Calculated properties

* (11-20) Cu6NiCo surface in No. 156, slab thickness = 5.0 Å: r²SCAN calculated band gap 0.00 eV